Simulation summary

Task: estimate the rev-vdW-DF2 result for splitting of NH₂NH* into co-products NH₂* and NH* on the (111) face of molybdenum.
Answer: N-N distance in the transition state (breaking bond) 1.85 Å, magnitude of the transition state's imaginary frequency (rigid slab) 541 cm-1, net Bader charge on the adsorbate in the transition state -0.79 e and zero-point correction to the forward barrier -0.10 eV